Compound; Case; Method; Remark; Initial-state In 1s binding-energy shift (relative to its element's mean in the defect-free film) [eV]; Initial-state In 1s binding-energy shift (relative to the same atom without the defect) [eV]
amorphous indium gallium zinc oxide with an atomic ratio of In:Ga:Zn = 3:2:1; "In atom (bonded to 6 O; 3.82 Å from the defect) at an O vacancy (charge +2; the missing O was bonded to 3 In and 1 Zn; nearest metals In at 2.3 Å, In at 2.3 Å, Zn at 2.5 Å, In at 2.5 Å and Ga at 3.4 Å)"; r2SCAN meta-GGA; "not checked against measurements; a learned potential made the glass; includes a lasting rearrangement of the glass; without the cell's charged background, about 0.2 eV higher per unit of positive charge; with the core hole its sign may differ"; -0.23; 0.05
amorphous In-Zn-O with In:Zn = 2:1; "In atom (bonded to 6 O; to 4 O without the defect; 3.95 Å from the defect) at an O vacancy (charge 0; the missing O was bonded to 3 In; nearest metals In at 1.7 Å, In at 2.1 Å, In at 3.4 Å, In at 3.6 Å and In at 3.8 Å)"; r2SCAN meta-GGA; "not checked against measurements; a learned potential made the glass; it may ionize in a larger cell; with the core hole its sign may differ"; -0.12; -0.28
amorphous In-Ga-Zn oxide (In:Ga:Zn = 1:2:1); "In atom (bonded to 5 O; 3.38 Å from the defect) at interstitial H (charge -1; as a hydroxyl; nearest metals Ga at 2.4 Å, Ga at 2.4 Å, In at 2.8 Å, Ga at 2.9 Å and Ga at 3.0 Å)"; r2SCAN meta-GGA; "not checked against measurements; a learned potential made the glass; it may ionize in a larger cell; metals trap two of the electrons, and in HSE06 such forms are almost never as stable as charge +1; includes a lasting rearrangement of the glass; without the cell's charged background, about 0.2 eV higher per unit of positive charge; with the core hole its sign may differ"; -0.16; 0.04
amorphous indium gallium zinc oxide with an atomic ratio of In:Ga:Zn = 2:1:3; "In atom (bonded to 6 O; to 5 O without the defect; 3.34 Å from the defect) at interstitial H (charge -1; as H on metal; nearest metals Ga at 1.6 Å, Zn at 1.9 Å, Zn at 3.1 Å, In at 3.2 Å and In at 3.3 Å)"; r2SCAN meta-GGA; "not checked against measurements; a learned potential made the glass; usually not the lowest form at this charge; includes a lasting rearrangement of the glass; without the cell's charged background, about 0.2 eV higher per unit of positive charge; with the core hole its sign may differ"; 0.00; -0.31
amorphous In-Ga oxide (In:Ga = 1:2); "In atom (neighbours O at 2.07, 2.08, 2.09, 2.10 and 2.59 Å; nearest metal Ga at 3.14 Å; 2.73 Å from the defect) at interstitial H (charge +1; as a hydroxyl; nearest metals Ga at 2.3 Å, Ga at 2.7 Å, In at 2.7 Å, Ga at 2.8 Å and Ga at 2.9 Å)"; r2SCAN meta-GGA; "not checked against measurements; a learned potential made the glass; includes a lasting rearrangement of the glass; without the cell's charged background, about 0.2 eV higher per unit of positive charge; with the core hole its sign may differ"; 0.29; 0.29
melt-quenched amorphous InGaZnO4 (quench rate 270 K/ps); "In atom (bonded to 5 O; 3.22 Å from the defect) at an O vacancy with one H 3.6 Å away (charge -1; as H on metal; the missing O was bonded to 2 In and 1 Ga; the metals nearest to the vacant site are Zn at 1.5 Å, In at 1.9 Å, Zn at 2.1 Å, Zn at 2.6 Å and Ga at 3.0 Å)"; r2SCAN meta-GGA; "not checked against measurements; a learned potential made the glass; metals trap two of the electrons, and in HSE06 such forms are almost never as stable as charge +1; includes a lasting rearrangement of the glass; without the cell's charged background, about 0.2 eV higher per unit of positive charge; with the core hole its sign may differ"; -0.04; -0.20
amorphous In-Ga-O with In:Ga = 2:1; "In atom (bonded to 6 O; 3.76 Å from the defect) at an O vacancy (charge +2; the missing O was bonded to 1 In and 2 Ga; nearest metals Ga at 2.1 Å, In at 2.2 Å, Ga at 2.6 Å, Ga at 2.8 Å and In at 3.6 Å)"; r2SCAN meta-GGA; "not checked against measurements; a learned potential made the glass; includes a lasting rearrangement of the glass; without the cell's charged background, about 0.2 eV higher per unit of positive charge; with the core hole its sign may differ"; -0.21; -0.15
amorphous In-Ga oxide (In:Ga = 3:1); "In atom (bonded to 5 O; 2.55 Å from the defect) at interstitial H (charge -1; as a hydroxyl; nearest metals Ga at 2.4 Å, In at 2.4 Å, In at 2.5 Å, In at 2.7 Å and In at 3.5 Å)"; r2SCAN meta-GGA; "not checked against measurements; a learned potential made the glass; metals trap two of the electrons, and in HSE06 such forms are almost never as stable as charge +1; includes a lasting rearrangement of the glass; without the cell's charged background, about 0.2 eV higher per unit of positive charge; with the core hole its sign may differ"; 0.69; 0.42
amorphous indium gallium zinc oxide with an atomic ratio of In:Ga:Zn = 5:1:6; "In atom (bonded to 6 O; 3.55 Å from the defect) at an O vacancy with one H 2.4 Å away (charge -1; as H on metal; the missing O was bonded to 1 In and 2 Zn; the metals nearest to the vacant site are Zn at 1.5 Å, Zn at 1.6 Å, In at 2.4 Å, Zn at 2.8 Å and Zn at 2.9 Å)"; r2SCAN meta-GGA; "not checked against measurements; a learned potential made the glass; it may ionize in a larger cell; metals trap two of the electrons, and in HSE06 such forms are almost never as stable as charge +1; without the cell's charged background, about 0.2 eV higher per unit of positive charge; with the core hole its sign may differ"; -0.10; 0.02
amorphous In-Zn-O with In:Zn = 1:3; "In atom (bonded to 6 O; 3.85 Å from the defect) at an O vacancy holding one H (charge -1; as H on metal; the missing O was bonded to 1 In and 3 Zn; nearest metals Zn at 1.9 Å, Zn at 2.1 Å, Zn at 2.1 Å, In at 2.2 Å and Zn at 3.1 Å)"; r2SCAN meta-GGA; "not checked against measurements; a learned potential made the glass; it may ionize in a larger cell; metals trap two of the electrons, and in HSE06 such forms are almost never as stable as charge +1; without the cell's charged background, about 0.2 eV higher per unit of positive charge; with the core hole its sign may differ"; -0.27; -0.09
amorphous In-Ga-O with In:Ga = 1:1; "In atom (bonded to 5 O and 1 H; to 5 O without the defect; 2.12 Å from the defect) at an O vacancy holding two H (charge 0; as two H on metals; the missing O was bonded to 3 Ga; nearest metals Ga at 1.6 Å, Ga at 2.1 Å, Ga at 2.4 Å, In at 3.3 Å and Ga at 3.4 Å)"; r2SCAN meta-GGA; "not checked against measurements; a learned potential made the glass; includes a lasting rearrangement of the glass; with the core hole its sign may differ"; 0.24; 0.31
amorphous In-Zn oxide (In:Zn = 5:1); "In atom (bonded to 6 O; 3.26 Å from the defect) at interstitial H (charge -1; as a hydroxyl; nearest metals Zn at 2.5 Å, In at 2.6 Å, In at 2.9 Å, In at 2.9 Å and In at 3.0 Å)"; r2SCAN meta-GGA; "not checked against measurements; a learned potential made the glass; it may ionize in a larger cell; metals trap two of the electrons, and in HSE06 such forms are almost never as stable as charge +1; without the cell's charged background, about 0.2 eV higher per unit of positive charge; with the core hole its sign may differ"; 0.16; 0.20
amorphous indium gallium zinc oxide with an atomic ratio of In:Ga:Zn = 2:3:1; "In atom (bonded to 6 O; 3.60 Å from the defect) at an O vacancy (charge +2; the missing O was bonded to 2 In, 1 Ga and 1 Zn; nearest metals In at 2.1 Å, Ga at 2.2 Å, In at 2.3 Å, Zn at 2.6 Å and In at 3.2 Å)"; r2SCAN meta-GGA; "not checked against measurements; a learned potential made the glass; without the cell's charged background, about 0.2 eV higher per unit of positive charge; with the core hole its sign may differ"; -0.81; 0.05
amorphous In-Zn-O with In:Zn = 1:2; "In atom (bonded to 6 O; 3.56 Å from the defect) at an O vacancy holding one H (charge -1; as H on metal; the missing O was bonded to 4 Zn; nearest metals Zn at 1.7 Å, Zn at 1.7 Å, Zn at 1.9 Å, Zn at 2.3 Å and Zn at 3.2 Å)"; r2SCAN meta-GGA; "not checked against measurements; a learned potential made the glass; it may ionize in a larger cell; metals trap two of the electrons, and in HSE06 such forms are almost never as stable as charge +1; without the cell's charged background, about 0.2 eV higher per unit of positive charge; with the core hole its sign may differ"; -0.03; -0.07